Simulation summary

Crystal, Symmetry, Theory, Energy of mixing from Co2FeGa and Rh2FeGa in the P4/mmm structure [meV/atom], Poisson's ratio (Hill average), Longitudinal speed of sound in a polycrystal [km/s], Transverse speed of sound in a polycrystal [km/s], Elastic Debye temperature [K]
Co₃RhFe₂Ga₂, "Fmmm, no. 69", DFT (PBEsol), 31.12, 0.336, 5.760, 2.862, 419.9